Simulation summary

Within r²SCAN, Y3Mg3PdCuAu in P-6, #174 is found to have a volume-specific absorption cross-section σ_abs/V of a small sphere in H₂O (400–700 nm) of 24 μm²/μm³ and a volume-specific absorption cross-section σ_abs/V of a small sphere in H₂O (700–1350 nm) of 5.6 μm²/μm³. BaTe5 in Cmmm was studied in r2SCAN+rVV10, where its volume-specific absorption cross-section σ_abs/V of a small sphere in H₂O (400–700 nm) equals 16 μm²/μm³ and its volume-specific absorption cross-section σ_abs/V of a small sphere in H₂O (700–1350 nm) equals 4.2 μm²/μm³. Ti3Ni2Ga3 in P-62m, #189 was studied in r²SCAN, where its volume-specific absorption cross-section σ_abs/V of a small sphere in H₂O (400–700 nm) equals 13 μm²/μm³ and its volume-specific absorption cross-section σ_abs/V of a small sphere in H₂O (700–1350 nm) equals 3.8 μm²/μm³. Within r²SCAN, Sr2Au3 in Cmcm, #63 is found to have a volume-specific absorption cross-section σ_abs/V of a small sphere in H₂O (400–700 nm) of 26 μm²/μm³ and a volume-specific absorption cross-section σ_abs/V of a small sphere in H₂O (700–1350 nm) of 12 μm²/μm³. Y2CmN3 in P-3m1, #164 was studied in r²SCAN, where its volume-specific absorption cross-section σ_abs/V of a small sphere in H₂O (400–700 nm) equals 11 μm²/μm³ and its volume-specific absorption cross-section σ_abs/V of a small sphere in H₂O (700–1350 nm) equals 5.1 μm²/μm³. Within r²SCAN, ScHfCu4 in F-43m, #216 is found to have a volume-specific absorption cross-section σ_abs/V of a small sphere in H₂O (400–700 nm) of 19 μm²/μm³ and a volume-specific absorption cross-section σ_abs/V of a small sphere in H₂O (700–1350 nm) of 6.2 μm²/μm³. Within r²SCAN, Ti3MnRu2Al3 in P-62m, #189 is found to have a volume-specific absorption cross-section σ_abs/V of a small sphere in H₂O (400–700 nm) of 8.3 μm²/μm³ and a volume-specific absorption cross-section σ_abs/V of a small sphere in H₂O (700–1350 nm) of 3.5 μm²/μm³. Nb2Pd3 in I4/mmm was studied in r²SCAN, where its volume-specific absorption cross-section σ_abs/V of a small sphere in H₂O (400–700 nm) equals 15 μm²/μm³ and its volume-specific absorption cross-section σ_abs/V of a small sphere in H₂O (700–1350 nm) equals 3.2 μm²/μm³.